## tetragonal Ga₂MgTe₄ [I4̄2m]
r²SCAN+rVV10 results
isochoric specific heat at 298 K: 0.247 J/(g K)

## cubic Ga₃In₂La₃O₁₂ [Ia3̄d]
DFT (r2SCAN) results
rms displacement along one axis at 298 K (La): 0.068 Å
rms displacement along one axis at 298 K (In): 0.065 Å
rms displacement along one axis at 298 K (Ga): 0.066 Å
rms displacement along one axis at 298 K (O): 0.078 Å

## orthorhombic Ba₂IrO₃ [Immm]
PBEsol + spin-orbit coupling results
electron phonon coupling lambda: 0.10
three lowest branches share of lambda: 12 %
superconducting temperature: 0.00 K
superconducting temperature anisotropic: 0.00 K
Sommerfeld coefficient with phonon enhancement: 4.8 mJ/(K² mol of formula units)
states of both spins at Fermi level: 0.31 per eV per atom

## monoclinic As₄Ba₂CaIn₂ [C2/m]
r²SCAN+rVV10 results
isochoric specific heat at 298 K: 0.257 J/(g K)